Calculated properties

B2GP-PLYP-D3(BJ)//ωB97X-D3(BJ) run on the gas-phase dissociation InCl3(NHMe2) → InCl2(NHMe2) + Cl (remark: not checked against measurements) finished: 0 K bond dissociation energy = 4.04 eV
r2SCAN+rVV10 run on silicon (100) surface in the 2×1 reconstruction with one chlorine atom at each end of every dimer, etch step (*O)(*Si)(*SiCl)SiCl + Cl2(g) → (*O)(*Si)SiCl2 + *SiCl2 (Cl2 breaking the Si-Si dimer bond; O inserted in one of its back bonds), 1.18 nm² slab model (remark: this method missed its lab check on barriers; a lower path may exist) finished: forward barrier from the adsorbed state = 0.58 eV, ΔETS vs. isolated reactants = 0.37 eV, overall Ea (max. rise from any state to a later state) = 0.58 eV
rev-vdW-DF2 run on the reaction MoO2(acac)* → MoO2* + acac* on Mo(321), acac: acetylacetonate (remark: a lower path, on which other bonds change too, may exist; a much lower path may exist) finished: TS Mo···O distance (bond cleavage) = 2.74 Å, ν_imag of the transition state (magnitude, slab frozen) = 66 cm^-1, net Bader charge of the adsorbate at the transition state = -1.98 e, ΔZPE‡ (forward) = 0.08 eV
rev-vdW-DF2 run on α-cristobalite SiO2(101) surface with 4.9 single silanol groups per nm², band of the antisymmetric Hf-Cl stretch of Cl bonded to Hf (mixed with the torsion of OH bonded to Si; one mode per cell) at the reacting site before the step O-HfCl3* + N2H4 → O-HfCl2(NHNH2)* + HCl (earlier: HfCl4 binds at O-H and loses Cl as HCl), A_cell = 1.6 nm² (remark: such values missed their lab check in r2SCAN+rVV10; less sure, as it couples to atoms that were held) finished: harmonic frequency = 348 cm^-1
rev-vdW-DF2 on r2SCAN+rVV10 geometries run on bridged organosilica glass (SiCOH) with 25% CH2 and 75% O bridges (simulated as Si32C16O48H32), reaction Si-O + HF → Si-F + H-O of one molecule with one Si-O bond, lowest value found among bonds of this type (remark: barely checked against measurements; the glass is a bond-switching model; probably about 0.2 eV too low, to judge by coupled cluster on molecules) finished: ΔE‡ (relative to the separated gas molecule and glass) = 0.41 eV
HSE06 run on baddeleyite-type HfO2, complex formed by a F-on-O substitution and a F-on-O substitution, ground-state configuration in each charge state (remark: the pair may not be bound; not checked against measurements) finished: lowest eigenvalue of the elastic dipole tensor in charge state +2, with the Fermi level at the VBM (positive for lattice expansion) = -2.9 eV, intermediate principal double-force moment of the defect (elastic dipole, positive = expansive), charge +2, Fermi level at the top of the valence band = 4.8 eV, largest principal value of the elastic dipole tensor in charge state +2 with the Fermi level at the VBM (positive for lattice expansion) = 5.2 eV
rev-vdW-DF2//r2SCAN+rVV10 run on β-Si3N4(0001) with 6.0 NH2 and 6.0 NH per nm², etch step (*N)2SiF2 + H(g) → (*N)SiF2• + *NH (H• breaking the Si-N back bond, from the N side; once the site has reacted with 1 HF; the site also has a dative bond to *NH2), 1.50 nm² cell (remark: r2SCAN+rVV10 missed its lab check on barriers; semilocal DFT tends to lower or remove radicals' barriers) finished: activation energy Ea, referenced to the adsorbed state = 0.35 eV, ΔETS (relative to the separated reactants) = 0.25 eV, effective barrier, defined as the largest rise from any state to a later state = 0.35 eV
PBEsol run on Al-doped anatase TiO2 with 2 Al substituting for Ti and 1 oxygen vacancy per 8 formula units, lowest arrangement found, (001) film at 0% biaxial strain, space group P-1, the ideal anatase cell's axes a ≤ b, single domain at 0 K and fixed strain (remark: the same calculation in r2SCAN+rVV10 missed its lab check; the anatase cell is partly reconstructed) finished: smallest principal static dielectric constant εs,min = 14.4, intermediate principal static relative permittivity = 19.8, static dielectric constant κ along the highest-permittivity principal axis = 24.2